With HSE06-D3(BJ)//r2SCAN+rVV10, we obtain for the reaction Zr* + 4 F* + 3 H2O(g) → ZrF(OH)3(g) + 3 HF(g) at the added Zr atom (originally bonded to 6 F) on β-ZrF4(100) decorated with a single ZrF4 unit (1.54 nm² surface cell) (remark: r2SCAN+rVV10 missed its lab check on which materials etch) an overall reaction energy per atom removed of 3.22 eV. Calculations on the etch reaction MgF2(s) + 2 iPrOH(g) → Mg(OiPr)2(g) + 2 HF(g) of bulk solid MgF2 (space group P42/mnm) with HSE06-D3(BJ)//r2SCAN+rVV10 (remark: only r2SCAN+rVV10 has a lab check's verdict) yield an overall reaction energy per atom removed of 5.50 eV. With RPBE//r2SCAN+rVV10, we obtain for the etch reaction YF3(s) + 3 H(Me2amd)(g) → Y(Me2amd)3(g) + 3 HF(g) (Me2amd = N,N'-dimethylacetamidinate) of bulk YF3 (space group Pnma) (remark: only r2SCAN+rVV10 has a lab check's verdict) an overall reaction energy per atom removed of 4.33 eV. With r2SCAN+rVV10, we obtain for the reaction La* + 3 F* + 3 Htfac(g) → La vacancy + La(tfac)3(g) + 3 HF(g) (tfac = trifluoroacetylacetonate) at a top La atom (originally bonded to 9 F) on (0001) LaF3 (1.33 nm² surface cell) (remark: this method missed its lab check on which materials etch) an overall reaction energy per atom removed of 5.44 eV. With rev-vdW-DF2//r2SCAN+rVV10, we obtain for the reaction Cr* + 3 F* + Hacac(g) → Cr vacancy + CrF2(acac)(g) + HF(g) at a top Cr atom (originally bonded to 5 F) on 5-coordinated surface site of CrF3 (01-12) (1.27 nm² surface cell) (remark: r2SCAN+rVV10 missed its lab check on which materials etch; includes a rearrangement of the surface; its electronic state is in doubt) an overall reaction energy per atom removed of 4.34 eV. Calculations on the reaction Mg* + 2 HCl(g) + PEt3(g) → Mg vacancy holding 2 H + MgCl2(PEt3)(g) at a top Mg atom (originally bonded to 5 O) on bare (100) facet of MgO (1.41 nm² surface cell) with r2SCAN+rVV10 (remark: not checked against measurements) yield an overall reaction energy per atom removed of -0.24 eV. With rev-vdW-DF2//r2SCAN+rVV10, we obtain for the reaction Ga* + 3 F* + 3 SiBr4(g) → Ga vacancy + GaBr3(g) + 3 SiFBr3(g) at a top Ga atom (originally bonded to 6 F) on GaF3(01-12) at its sixfold site (2.01 nm² cell) (remark: r2SCAN+rVV10 missed its lab check on which materials etch) an overall reaction energy per atom removed of 0.65 eV. With rev-vdW-DF2//r2SCAN+rVV10, we obtain for the reaction Sn* + 4 F* + 2 PEt3(g) → Sn vacancy + SnF4(PEt3)2(g) at a top Sn atom (originally bonded to 5 O and 1 F) on fluorinated rutile SnO2(110) (9.3 F/nm²) (1.29 nm² surface cell) (remark: not checked against measurements; sensitive to the slab's thickness) an overall reaction energy per atom removed of 2.01 eV. With rev-vdW-DF2//r2SCAN+rVV10, we obtain for the etch reaction SnF4(s) + CF3COOH(g) → SnF3(CF3COO)(g) + HF(g) of bulk SnF4 (space group I4/mmm) (remark: only r2SCAN+rVV10 has a lab check's verdict) an overall reaction energy per atom removed of 1.44 eV. With ωB97M-V//r2SCAN+rVV10, we obtain for the reaction Ni* + 2 F* + 2 HBr(g) → Ni vacancy + NiBr2(g) + 2 HF(g) at a top Ni atom (originally bonded to 5 F) on (110) NiF2 (1.20 nm² surface cell) (remark: r2SCAN+rVV10 missed its lab check on which materials etch) an overall reaction energy per atom removed of 4.25 eV. With RPBE//r2SCAN+rVV10, we obtain for the reaction Hf* + 4 F* + 3 Sn(acac)2(g) → Hf vacancy + HfF(acac)3(g) + 3 SnF(acac)(g) at a top Hf atom (originally bonded to 6 F; already out on the surface, 6.3 Å from its lattice site) on fluorinated monoclinic HfO2(-111) surface at a F coverage of 18.3 nm⁻² (rebuilt surface structure, A_cell = 1.31 nm²) (remark: r2SCAN+rVV10 missed its lab check on which materials etch; the surface has many rebuilt forms, and lower ones may exist; the surface is metastable, as it has a lower form) an overall reaction energy per atom removed of 0.18 eV. Calculations on the reaction Hf* + 4 Cl* + 2 CF3COOH(g) → Hf vacancy + HfCl2(CF3COO)2(g) + 2 HCl(g) at a top Hf atom (originally bonded to 4 O and 3 Cl) on Cl-terminated m-HfO2(-111) (9.2 Cl nm⁻²) (1.31 nm² surface cell) with r2SCAN+rVV10 (remark: this method missed its lab check on which materials etch; includes the strain of a crowded layer; may include a rearrangement of the surface) yield an overall reaction energy per atom removed of 1.58 eV. Calculations on the reaction Co* + 2 Cl* + HI(g) → CoClI(g) + HCl(g) at the added Co atom (originally bonded to 4 Cl) on CoCl2 (10-14) with one CoCl2 unit added (1.49 nm² surface cell) with r2SCAN+rVV10 (remark: this method missed its lab check on which materials etch) yield an overall reaction energy per atom removed of 1.23 eV. Calculations on the reaction Al* + 3 F* + 2 Ga(NMe2)3(g) → Al vacancy + AlF(NMe2)2(g) + 2 GaF(NMe2)2(g) at a top Al atom (originally bonded to 6 F) on α-AlF3(01-12) at the hexacoordinated surface site (1.92 nm² surface cell) with ωB97M-V//r2SCAN+rVV10 (remark: r2SCAN+rVV10 missed its lab check on which materials etch) yield an overall reaction energy per atom removed of 6.08 eV. Calculations on the etch reaction CuCl(s) + 2 PMe3(g) → CuCl(PMe3)2(g) of bulk solid CuCl (space group F-43m) with HSE06-D3(BJ)//r2SCAN+rVV10 (remark: only r2SCAN+rVV10 has a lab check's verdict) yield an overall reaction energy per atom removed of -0.61 eV. Calculations on the etch reaction AgCl(s) + Hhfac(g) → Ag(hfac)(g) + HCl(g) of bulk solid AgCl (space group Fm-3m) with rev-vdW-DF2//r2SCAN+rVV10 (remark: only r2SCAN+rVV10 has a lab check's verdict) yield an overall reaction energy per atom removed of 2.45 eV. With r2SCAN+rVV10, we obtain for the reaction Sc* + 3 F* + 3 H(Me2amd)(g) → Sc vacancy + Sc(Me2amd)3(g) + 3 HF(g) (Me2amd = N,N'-dimethylacetamidinate) at a top Sc atom (originally bonded to 6 F) on ScF3(100) at its sixfold site (1.62 nm² cell) (remark: this method missed its lab check on which materials etch; includes a rearrangement of the surface; the vacancy's form may be peculiar to r2SCAN+rVV10) an overall reaction energy per atom removed of 5.65 eV. With r2SCAN+rVV10, we obtain for the reaction Mg* + 2 Cl* + 2 PF3(g) → Mg vacancy + MgCl2(PF3)2(g) at a top Mg atom (originally bonded to 5 Cl) on (10-14) MgCl2 (1.56 nm² surface cell) (remark: not checked against measurements) an overall reaction energy per atom removed of 2.62 eV. Calculations on the etch reaction NiO(s) + 2 HCl(g) + CO(g) → NiCl2(CO)(g) + H2O(g) of bulk solid NiO (space group Fm-3m) with ωB97M-V//r2SCAN+rVV10 (remark: only r2SCAN+rVV10 has a lab check's verdict; another spin state is close in energy) yield an overall reaction energy per atom removed of 0.69 eV. Calculations on the etch reaction FeCl2(s) + en(g) → FeCl2(en)(g) (en = ethylenediamine) of bulk solid FeCl2 (space group C2/m) with RPBE//r2SCAN+rVV10 (remark: only r2SCAN+rVV10 has a lab check's verdict) yield an overall reaction energy per atom removed of -0.76 eV. With HSE06-D3(BJ)//r2SCAN+rVV10, we obtain for the reaction Ba* + 2 F* + 2 H(Me2amd)(g) → Ba vacancy + Ba(Me2amd)2(g) + 2 HF(g) (Me2amd = N,N'-dimethylacetamidinate) at a top Ba atom (originally bonded to 7 F) on BaF2(111) (1.48 nm² cell) (remark: r2SCAN+rVV10 missed its lab check on which materials etch) an overall reaction energy per atom removed of 7.14 eV. With RPBE//r2SCAN+rVV10, we obtain for the reaction Fe* + 3 F* + Hacac(g) → Fe vacancy + FeF2(acac)(g) + HF(g) at a top Fe atom (originally bonded to 5 F) on 5-coordinated surface site of FeF3 (01-12) (1.33 nm² surface cell) (remark: r2SCAN+rVV10 missed its lab check on which materials etch) an overall reaction energy per atom removed of 1.84 eV. With ωB97M-V//r2SCAN+rVV10, we obtain for the etch reaction ZnF2(s) + THF(g) → ZnF2(THF)(g) of bulk solid ZnF2 (space group P42/mnm) (remark: only r2SCAN+rVV10 has a lab check's verdict) an overall reaction energy per atom removed of 1.87 eV. With ωB97M-V//r2SCAN+rVV10, we obtain for the reaction Ti* + 4 F* + 3 SiH4(g) → Ti vacancy + TiH3F(g) + 3 SiH3F(g) at a top Ti atom (originally bonded to 4 O and 2 F) on anatase TiO2(101) fluorinated to 10.3 F per nm² (1.16 nm² surface cell) (remark: r2SCAN+rVV10 missed its lab check on which materials etch) an overall reaction energy per atom removed of 6.37 eV. Calculations on the etch reaction MnCl2(s) + HBr(g) → MnClBr(g) + HCl(g) of bulk solid MnCl2 (space group R-3m) with ωB97M-V//r2SCAN+rVV10 (remark: only r2SCAN+rVV10 has a lab check's verdict) yield an overall reaction energy per atom removed of 2.35 eV. With RPBE//r2SCAN+rVV10, we obtain for the etch reaction CuCl2(s) + Hdmae(g) → CuCl(dmae)(g) + HCl(g) (dmae = 2-dimethylaminoethoxide) of bulk solid CuCl2 (space group C2/m) (remark: only r2SCAN+rVV10 has a lab check's verdict) an overall reaction energy per atom removed of 0.67 eV. Calculations on the etch reaction LaCl3(s) + 2 CF3COOH(g) → LaCl(CF3COO)2(g) + 2 HCl(g) of bulk solid LaCl3 (space group P63/m) with HSE06-D3(BJ)//r2SCAN+rVV10 (remark: only r2SCAN+rVV10 has a lab check's verdict) yield an overall reaction energy per atom removed of 3.30 eV. Calculations on the etch reaction CoO(s) + 2 HCl(g) + 2 pyridine(g) → CoCl2(py)2(g) + H2O(g) (py = pyridine) of bulk solid CoO (space group Fm-3m) with RPBE//r2SCAN+rVV10 (remark: only r2SCAN+rVV10 has a lab check's verdict) yield an overall reaction energy per atom removed of -2.21 eV. With RPBE//r2SCAN+rVV10, we obtain for the reaction Hf* + 4 F* + 3 Sn(acac)2(g) → Hf vacancy + HfF(acac)3(g) + 3 SnF(acac)(g) at a top Hf atom (originally bonded to 6 F) on (-111) HfF4 (1.78 nm² surface cell) (remark: r2SCAN+rVV10 missed its lab check on which materials etch) an overall reaction energy per atom removed of 0.44 eV. With r2SCAN+rVV10, we obtain for the reaction Y* + 3 F* + 3 SiI4(g) → Y vacancy + YI3(g) + 3 SiFI3(g) at a top Y atom (originally bonded to 3 O and 3 F) on F-terminated bixbyite Y2O3(111) (3.1 F nm⁻²) (1.94 nm² surface cell) (remark: this method missed its lab check on which materials etch) an overall reaction energy per atom removed of 7.28 eV. Calculations on the etch reaction PdCl2(s) + HBr(g) → PdClBr(g) + HCl(g) of bulk solid PdCl2 (space group Pnnm) with RPBE//r2SCAN+rVV10 (remark: only r2SCAN+rVV10 has a lab check's verdict; another spin state is close in energy) yield an overall reaction energy per atom removed of 1.17 eV.